Simulation summary

Q: What does r2SCAN+rVV10 give for a VRuNiGa(100) slab (I-4m2) (d_slab = 5.7 Å)?
A: The DOS within ~0.2 eV of EF is 0.817 states/eV per atom.

Task: estimate the r2SCAN result for the (10-10) surface of HfRhAs (P-62m) (22.9 Å film).
Answer: DOS within ~0.2 eV of EF 0.414 states/eV per atom

Task: estimate the rev-vdW-DF2 result for a freestanding sheet of ZrNbSe4 (P2/m) (thickness 1 layer) (remark: doubtful).
Answer: WF 5.26 eV

Task: estimate the PBEsol result for a neutral Pd vacancy (14-fold site) in Ti3Pd4 (R-3) (28-atom cell, Ti-rich).
Answer: ΔEf 0.76 eV

Task: estimate the LDA result for BaYB12 (P4/mmm).
Answer: DOS within ~0.4 eV of EF 0.071 states/eV per atom

Q: What does BEEF-vdW give for SrNiH6 (R-3m)?
A: The calculated band gap Eg is 2.23 eV.

Q: What does PET-MAD-S 1.6 (machine-learned potential) give for a CaAg2GeF8(010) slab (Cmmm) (d_slab = 11.4 Å)?
A: The surface formation energy is 0.09 J m⁻².

Task: estimate the PBEsol result for Ge substituting for Ga in MgGa2SiN4 (I-42m) (1 in 10).
Answer: substitution energy 2.42 eV

Q: What does PBEsol give for a Li-for-Mg substitution (Li_Mg) in CaMgAg4 (F-43m) (site fraction 1/4)?
A: The DOS within ~0.4 eV of EF is 0.464 states/eV per atom.

Task: estimate the PBEsol result for the (010) surface of InGa4P4As (Cm) (3.9 Å film).
Answer: ionization potential 5.47 eV

Q: What does r2SCAN give for the (110) surface of Sr2GeN2 (Cmce) (9.7 Å film)?
A: The average nearest-neighbor distance is 2.123 Å, the geometric slab thickness excluding atomic radii is 9.073 Å and the shortest interatomic distance is 1.823 Å.

Q: What does PBEsol give for a neutral Mg-on-Pd antisite (Mg_Pd) (site 2 of 5) in MgTiPd14 (P4/mmm) (32-atom simulation cell, with respect to the elemental phases)?
A: The ΔEf is -1.88 eV.

Q: What does PET-OMAD-S (machine-learned potential) give for the neutral Al vacancy (V_Al) (next to 4 Cu and 4 Rh) in Rh3CuAl4 (Pmmm) (32-atom simulation cell, with respect to the elemental phases)?
A: The ΔEf is 2.01 eV.

Q: What does r2SCAN give for a neutral Cu interstitial in SnSi3 (Cm) (40-atom cell)?
A: The largest displacement of a host atom is 0.135 Å.

Q: What does LDA give for Al3B2As5 (Imm2)?
A: The calculated minimum direct energy gap is 0.711 eV.

Task: estimate the PBEsol result for ordered Ba0.5Sr0.5In2O4 (Pm).
Answer: electron effective mass 0.31 mₑ

Q: What does HSE06 give for a Cu-for-Co substitution (Cu_Co) (12-fold site) in Ti4Co7Ge3Si3 (R3m) (site fraction 1/14) (remark: doubtful: the cells may differ in a second way, such as a distortion that only some of them made, so their differences needn't come from the stated change)?
A: The substitution energy is 0.61 eV.

Q: What does LDA give for a CsHgBrI2(010) slab (P2_1/m) (d_slab = 10.1 Å)?
A: The ionization potential is 6.21 eV.

Q: What does PET-OMat-S (machine-learned potential) give for a neutral Al-on-Zn antisite (Al_Zn) in NbZn2Al (P4/mmm) (32-atom simulation cell, with respect to the elemental phases)?
A: The ΔEf is -0.20 eV.

Task: estimate the PBEsol result for Ca3Mg2Al (P4/mmm).
Answer: enthalpy of formation -0.13 eV per atom

Task: estimate the PBEsol result for the neutral Pd vacancy (V_Pd) (site 1 of 3) in Ba2Pd4AuSb3 (P-4m2) (periodic cell with 30 atoms).
Answer: average displacement of first-nearest-neighbor atoms away from the defect site -0.003 Å and largest displacement of a host atom 0.156 Å

Task: estimate the PET-MAD-S 1.6 (machine-learned potential) result for a HgP2(001) slab (P4_32_12) (d_slab = 19.6 Å).
Answer: surface formation energy 0.40 J m⁻²

Q: What does r2SCAN give for the neutral Ti vacancy (V_Ti) (site 1 of 3) in Hf2Ti3Nb3C4 (P3m1) (periodic cell with 48 atoms)?
A: The DOS within ~0.4 eV of EF is 0.566 states/eV per atom.

Task: estimate the HISS result for a BeZn3Te4(100) slab (I-42m) (d_slab = 14.9 Å).
Answer: calculated band gap Eg 2.00 eV

Task: estimate the r2SCAN+rVV10 result for a neutral interstitial Ar atom (Ar_i) in Nb6Mn3O11 (P-3m1) (periodic cell with 40 atoms) (remark: not the ground state).
Answer: calculated largest gap near EF 0.290 eV and calculated ε(lowest unoccupied) − ε(highest occupied) 0.290 eV

Q: What does PBEsol give for ScMnSi (P4/nmm)?
A: The incompressibility is 120 GPa.

Task: estimate the r2SCAN result for an O-for-N substitution (O_N) (site 2 of 6) in Zr4TiNbN6 (P3m1) (site fraction 1/24) (remark: doubtful: the cells may differ in a second way, such as a distortion that only some of them made, so their differences needn't come from the stated change).
Answer: c lattice constant 15.63 Å

Task: estimate the HSE06 result for an As-for-Te substitution (As_Te) (site 2 of 2) in ordered GeSe0.25Te0.75 (Cm) (site fraction 1/9) (remark: doubtful: it includes the strain energy of another functional's geometry).
Answer: substitution energy 0.58 eV

Task: estimate the SevenNet-l3i5+D3(BJ) (machine-learned potential) result for an Ag2HgSnS3Te(010) slab (Cm) (d_slab = 4.1 Å).
Answer: surface formation energy 0.51 J m⁻²

Task: estimate the AM05 result for a neutral interstitial H atom (H_i) in RuPt2 (I4/mmm) (ruthenium-rich, 27 atoms/cell) (remark: doubtful: it includes the strain energy of another functional's geometry).
Answer: ΔEf 0.56 eV

Q: What does r2SCAN give for Al substituting for Fe in Zr3FeN (Cmcm) (1 in 6)?
A: The DOS within ~0.4 eV of EF is 0.662 states/eV per atom.

Q: What does r2SCAN+D4 give for a LaInOSe2(100) slab (P4/nmm) (d_slab = 8.2 Å) (remark: doubtful: it includes the strain energy of another functional's geometry)?
A: The surface formation energy is 0.59 J m⁻².